When an O atom (bonded to 2 In and 2 Zn; 3.99 Å from the defect) at an O vacancy (charge +2; the missing O was bonded to 3 In and 1 Zn; nearest metals Zn at 1.9 Å, In at 2.3 Å, In at 2.6 Å, In at 2.7 Å and In at 3.2 Å) in amorphous In-Zn mixed oxide with a molar In-to-Zn ratio of 2:1 is calculated with LAK on r2SCAN geometries (remark: such values missed their lab check; a learned potential made the glass), the quadrupole coupling C_Q of ¹⁷O is -2.12 MHz.